PBEsol run on ScInSnAl in Pmmm finished: cell volume per atom = 21 Å^3/atom
SCAN+rVV10 run on YAl3O6 in R3, +2.25% uniaxial strain along [0001], other dimensions held finished: energy difference ΔE with respect to the unstrained lattice = 4.484 meV per atom, uniaxial stress (+ tensile, − compressive) = 7.151 GPa